compound & symmetry & case & functional & result \\
\hline
Sr₃Ir₂S₇ & C2/m, no. 12 & - & r2SCAN & DOS within ~0.4 eV of EF 0.463 states/eV per atom \\
Ga₂PSb & P4̄m2, no. 115 & ε_biax = -2.4% in the (001) plane & PBE & strain perpendicular to the (001) plane 1.922 % \\